Calculated properties

[DFT (PBEsol)] hydroxylated α-cristobalite SiO2(101) (single silanols, 4.9 OH/nm²), band of the Si-O stretch of OH bonded to Si (mixed with the motion of the slab's own bonds; bend of OH bonded to Si; the higher in wavenumber of 2 such; 8 modes per cell) at the reacting site before the step O-MoOCl3* + H → O-MoOCl2* + HCl (earlier: MoOCl4 binds at O-H and loses Cl as HCl), 1.6 nm² per periodic cell (remark: not checked against measurements): infrared intensity (per cell, field normal to the surface) = 700 km/mol
[r²SCAN+rVV10] β-Si3N4(0001) with NH2 and NH coverages of 6.0 and 6.0 nm⁻², band of the symmetric N-H stretch of NH2 bonded to Hf and N (one mode per cell) at the reacting site after the step N-HfCl3* + N2H4 → N-HfCl2(NHNH2)* + HCl (earlier: HfCl4 binds at N-H and loses Cl as HCl), 1.5 nm² per periodic cell (remark: not checked against measurements; the product may have lower forms): infrared intensity (per cell, field normal to the surface) = 0.0 km/mol
[DFT (PBEsol)] Mo(110) (clean), band of the C-H stretch of CH2 bonded to C and three Mo (the higher in wavenumber of 2 such; one mode per cell) at the reacting site after the step Et* → CH2=CH2* + H* (earlier: Et is adsorbed alone), 1.1 nm² per periodic cell (remark: not checked against measurements; the product may have lower forms): infrared intensity (per cell, field normal to the surface) = 0.0 km/mol
[DFT (PBEsol)] hydroxylated (0001) surface of α-Al2O3 at a bridging OH coverage of 15.3 nm⁻², band of the bend of CH bonded to two C and Hf (mixed with the C-C stretch of CH bonded to two C; C-C stretch of CH3 bonded to C; the 3rd highest in wavenumber of 8 such; one mode per cell) at the reacting site after the step O-H* + Hf(MeCp)2Me(OMe) → O-Hf(MeCp)2(OMe)* + CH4, 1.4 nm² per periodic cell (remark: not checked against measurements; the product may have lower forms; rough, from few k-points): infrared intensity (per cell, summed over both in-plane directions) = 4.9 km/mol
[rev-vdW-DF2] otherwise H-covered Si(001)-2×1, band of the umbrella of SiH3 bonded to Si (one mode per cell) at the reacting site after the step SiH3Cl(g) → SiH3* + Cl* (at the two atoms of one dimer (bare Si and bare Si)), 2.4 nm² cell (remark: not checked against measurements; the product may have lower forms): infrared intensity (per cell, field normal to the surface) = 110 km/mol
[r²SCAN+rVV10] a-InGaZnO4 terminated by OH at an areal density of 6.9 nm⁻², band of the Ga-O stretch of O bonded to Ga and Si (mixed with the Si-O stretch of O bonded to Ga and Si; 2 modes per cell) at the reacting site after the step O-H* + O-SiH3* → (O)2SiH2* + H2 (earlier: SiH3(NiPr2) binds at O-H and loses NiPr2 as HNiPr2), 1.2 nm² per periodic cell (remark: not checked against measurements; one small patch, and a learned potential made the glass; the product may have lower forms): infrared intensity (per cell, field normal to the surface) = 17 km/mol
[rev-vdW-DF2] Ru(0001) (clean), band of the antisymmetric Ru-C stretch of CH bonded to two C and Ru (mixed with the skeletal bend at CH bonded to two C and Ru; 2 modes per cell) at the reacting site after the step RuCp2 → C10H9Ru* + H* (RuCp2 dissociates at a C-H bond of a ring), 1.0 nm² per periodic cell (remark: not checked against measurements; the product may have lower forms): infrared intensity (per cell, field normal to the surface) = 9.2 km/mol
[DFT (PBEsol)] aminated monoclinic HfO2(001) with 3.8 bridging NH2 and 3.8 bridging OH per nm², band of the bend of OH bonded to three Hf (mixed with the twist of NH2 bonded to two Hf; the lower in wavenumber of 2 such; one mode per cell) at the reacting site after the step N-H* + HfCl4 → N-HfCl3* + HCl, 1.1 nm² per periodic cell (remark: not checked against measurements; the product may have lower forms; rough, from few k-points): infrared intensity (per cell, summed over both in-plane directions) = 20 km/mol
[DFT (PBEsol)] AlN(10-10), with one OH on each top Al and one H on each top N, band of the umbrella of CH3 bonded to N (6 modes per cell) at the reacting site after the step O-H* + Hf(NMe2)4 → O-Hf(NMe2)3* + HNMe2, 0.9 nm² cell (remark: not checked against measurements; the product may have lower forms; rough, from few k-points): infrared intensity (per cell, summed over both in-plane directions) = 21 km/mol